Calculated properties

Crystal, Symmetry, Case, lab value, Method, Computed electronic band gap [eV]
InSb2, P-3m1, -, -, HSE06, 0.00
In2Al2P3As, P-4m2, on the lattice of In2Ga2P3As, -, r²SCAN, 1.55
Au2CdZn3AlGaS8, P1, -, -, HSE06, 2.38
LiTiPtAl, F-43m, -, -, HSE06, 1.70
ordered In0.5Al0.5N, P3m1, +1.5% axial strain in the [0001] direction, "In0.5Al0.5N (alloy, wurtzite, P63mc): optical gap = 2.56 eV (film, sputtered on sapphire, degenerate n-type 10^20-10^21 cm-3, Burstein-Moss shifted)", PBEsol+D3(BJ), 0.81
Ga5P4Sb, Imm2, -0.5% biaxial strain in the (100) plane, -, GLLB-SC, 1.26
Mg2ZnSe2Te, I-4m2, with the lattice vectors of Cd2ZnSe2Te, -, HSE06, 2.30
CaO2, Immm, -, -, HSE06, 4.06